{"formula": "c-silicon", "case": "Y_i, charge +1, spin 1, about C3v symmetry, nucleus: Si with 4 Si at 2.34 to 2.54 Å and 1 Y at 2.82 Å, 2.82 Å from the atom with the most spin, mean of 3 alike", "xc": "DD-PBE0 on HSE06 geometries", "remark": "the ground state is unsure; the isotropic part lacks core polarization", "isotropic hyperfine constant a(²⁹Si) [MHz]": 2.11, "A_dip(²⁹Si) (A∥ = A_iso + 2A_dip) [MHz]": -1.82}
{"formula": "4H-silicon carbide", "case": "nearest-neighbor B_C–B_C pair, 4H polytype, charge -1, spin 1/2, on the quasi-cubic site of C and the quasi-cubic site of C, about Cs symmetry, nucleus: Si with 2 C at 1.87 to 1.88 Å and 2 B at 1.96 Å, 1.96 Å from the atom with the most spin", "xc": "r²SCAN on HSE06 geometries", "remark": "the isotropic part lacks core polarization", "isotropic hyperfine constant a(²⁹Si) [MHz]": 13.3, "A_dip(²⁹Si) (A∥ = A_iso + 2A_dip) [MHz]": -23.0}
{"formula": "α-quartz SiO2", "sg": "P3221", "case": "B on Si's site next to F on O's site, charge -1, spin 1/2, about C1 symmetry, nucleus: Si with 3 O at 1.65 Å, with the most spin", "xc": "r²SCAN on HSE06 geometries", "remark": "this charge is never the stable one; the isotropic part lacks core polarization", "isotropic hyperfine constant a(²⁹Si) [MHz]": -1533, "A_dip(²⁹Si) (A∥ = A_iso + 2A_dip) [MHz]": -54.7}